Calculations on a (110)-oriented slab of Pd<sub>3</sub>Te (palladium telluride) (about 14 Å thick, with Pt for the outermost Pd) with HSE06 (remark: doubtful: the cells may differ in a second way, such as a distortion that only some of them made, so their differences needn't come from the stated change) yield a density of states within about 0.2 eV of the Fermi level of 0.404 states/eV per atom. Calculations on a (311)-oriented surface of L12 Pd<sub>3</sub>Fe (3.5 Å film) with AM05 (remark: doubtful: it includes the strain energy of another functional's geometry) yield a surface energy of 2.1 J/m2.